CCHCHCO adsorbate on W(110) | rev-vdW-DF2 | shortest adsorbate-to-substrate C–W bond distance 2.02 angstrom | shortest adsorbate-to-substrate O–W bond distance 2.11 angstrom | longest C–C bond in the adsorbed species 1.43 angstrom | C–H bond distance in the adsorbate 1.09 angstrom | C–O bond distance in the adsorbate 1.42 angstrom
clean Cu(111), reaction Si2Cl6 → Si(SiCl3)Cl2* + Cl*, A = 0.88 nm², P = 10 Pa | transition-state theory on r2SCAN+rVV10 (remark: this method missed its lab check on sticking probabilities; a lower, reacted state exists; with estimated vibrations) | log10(r_net / s⁻¹) per site at 150 °C, competing reactions neglected -1.0 | log10(r_net / s⁻¹) per site at 250 °C, competing reactions neglected -0.9 | log10(r_net / s⁻¹) per site at 350 °C, competing reactions neglected -0.7 | log10(r_net / s⁻¹) per site at 450 °C, competing reactions neglected -0.6
bare C54-TiSi2(001), reaction MoO2Cl2 → MoO2Cl* + Cl*, 1.57 nm² cell, gas at 10 Pa | transition-state theory on optB88-vdW//r2SCAN+rVV10 (remark: r2SCAN+rVV10 missed its lab check on sticking probabilities; no saddle was found; other bonds change too; the product can fall back, so it assumes a further step that takes 1 s; the slab has a lower form) | log10(r_net / s⁻¹) per site at 150 °C, competing reactions neglected 0.5 | log10(r_net / s⁻¹) per site at 250 °C, competing reactions neglected 0.6 | log10(r_net / s⁻¹) per site at 350 °C, competing reactions neglected 0.6 | log10(r_net / s⁻¹) per site at 450 °C, competing reactions neglected 0.6
(101) face of alpha-cristobalite SiO2 carrying 4.9 hydroxyls per square nanometre as single silanols, O atom (in C3H9O3Si; bonded to 2 O) of the adsorbed product of the step O-SiMe3* + O3 → O-SiMe2(CH2-OOOH)* (earlier: SiMe3(NMe2) binds at O-H and loses NMe2 as HNMe2), adsorbed at an areal density of 0.61/nm² | r2SCAN on r2SCAN+rVV10 geometries (remark: the product may have lower forms) | atoms-in-molecules (AIM) charge on O in the ground state -0.04 e
isolated Ge⁰–Lu⁰ atom pair, energies in the center-of-mass system, collision at zero impact parameter, lowest state found | scalar-relativistic MP2 (remark: not checked against measurements) | distance of closest approach at 1 eV 1.959 angstrom | distance of closest approach at 3 eV 1.834 angstrom | distance of closest approach at 10 eV 1.622 angstrom | distance of closest approach at 30 eV 1.386 angstrom | distance of closest approach at 100 eV 1.120 angstrom
OH-terminated 4H-SiC(0001) (one OH per surface Si atom), surface C atom (bonded to O and 3 Si; 2.2 Å below the adsorbate-free surface's top heavy atom) beside reacted F2 (split into F (on Si) and HF (with H from the slab, with no bond to the surface)), adsorbed at an areal density of 1.02/nm² | HSE06 ΔSCF on r2SCAN+rVV10 geometries (remark: an idealized termination; other products may be lower) | C 1s core-electron binding energy (CEBE) from the adsorbate-free substrate's vacuum level on a scale anchored to one measured line 289.23 eV | ΔE_B(C 1s) relative to the substrate line 1.38 eV
silicon (Fd-3m, No. 227), decohesion at a (111) layer of interstitial copper atoms, Cu areal density 1.95 nm⁻², i.e. 1 per 4 in-plane primitive cells, uncharged cell, interlayer spacing 2.36 Å at the cut | r2SCAN+rVV10 on r2SCAN geometries (remark: not checked against measurements) | change in unrelaxed cleavage energy per Cu atom with respect to the pristine crystal -0.80 eV | peak cohesive stress in unrelaxed cleavage, approximated by the stress at r2SCAN's peak-stress opening 20.8 GPa | estimated change in peak cohesive stress (σ_max − σ_max,pure)/σ_max,pure at the r2SCAN peak-traction opening -8.8 %
gas-phase reaction Ga(iPr)3 → Ga(iPr)2 + iPr | ωB97M(2)//PBE0-D3(BJ) (remark: not checked against measurements) | bond dissociation enthalpy (BDE) at 298 K 278.1 kJ mol⁻¹
hcp Ru asymmetric 70° GB (10 -6 -4 1)/(8 -6 -2 -9) with interstitial C, ML-potential energy ranking 69 of 94 (1 = lowest energy), solute loading 0.99 atoms per nm² | RPBE (remark: not checked against measurements) | ΔE_seg (reference: solute at its most stable site in bulk Ru, negative = favourable) -0.02 eV
gaseous GeH2(NEtMe), name: (ethylmethylamido)dihydridogermanium | ωB97M-V//ωB97X-D3(BJ) (remark: not checked against measurements) | adiabatic ionization potential 6.37 eV
Ti(0001) whose terrace holds 0.8 Cl atoms per nm², etch step *Ti + *Cl → TiCl(g) (the Ti is an adatom, and takes Cl from the terrace), 1.19 nm² surface cell | rev-vdW-DF2//r2SCAN+rVV10 (remark: not checked against measurements; its electronic state is in doubt; r2SCAN+rVV10's magnetism here may be an artefact; the open-shell product is less sure; the saddle may be that of another motion) | max_(i<j) (E_j − E_i) along the reaction path, including desorption 4.94 eV
SiBr2Cl adsorbed on Si-terminated TaSi2(10-12) | r2SCAN+rVV10//rev-vdW-DF2 (remark: the same calculation in rev-vdW-DF2 missed its lab check; some starts fell apart, so it may be short-lived) | formation energy ΔE_f with respect to gaseous HCl, SiH4, HBr and H2 -3.43 eV
single Ta adatom on freestanding 1H-MoS2 monolayer with a vertical O_S + O_S substitutional pair | rev-vdW-DF2 on r2SCAN+rVV10 geometries (remark: the same calculation in r2SCAN+rVV10 missed its lab check) | ΔE_TS for atom permeation, referenced to the gas-phase atom -2.50 eV | energy difference between the penetration transition state and an adatom on the pristine sheet, positive if the transition state is higher 0.67 eV
SiClI3(ads) → SiClI2(ads) + I(ads) on Si-terminated RhSi(011) (MnP type, axes b < a < c) | RPBE//rev-vdW-DF2 (remark: a reactant or product has no intact minimum; further bonds break past the saddle; the top lies below the separated reactants or products) | energy of the activated complex relative to the reactant in the gas phase 0.34 eV
isolated P⁰–Zn⁰ atom pair, energies in the center-of-mass system, classical scattering by the repulsive branch of the lowest state identified | scalar-relativistic ωB97M-V (remark: not checked against measurements) | cross section for momentum transfer at an energy of 100 eV 3.03 Å² | cross section for momentum transfer at an energy of 300 eV 1.79 Å² | cross section for momentum transfer at an energy of 1000 eV 0.932 Å² | cross section for momentum transfer at an energy of 3000 eV 0.435 Å²
gold atom replacing sulfur in a free-standing 2H-MoS2 monolayer | dielectric-dependent range-separated hybrid r2SCAN | lowest-energy charge state for a mid-gap Fermi level 0.00 e | upper limit of the stable charge-state range 1 e | minimum stable defect charge q_min -1 e